Simulation summary

Within GFN1-xTB (tight binding), triclinic Ge5CSi10 (P1) is found to have a volume of 21.4 Å³ per atom.

Within PET-OMat-S (machine-learned potential), rhombohedral Ni4AgCuSn2 (R-3m) ((0001) biaxial strain, ε = -1.6%) is found to have an E_strained − E_unstrained of 6.177 meV atom⁻¹ and a mean biaxial stress (tension positive) of -4.467 GPa.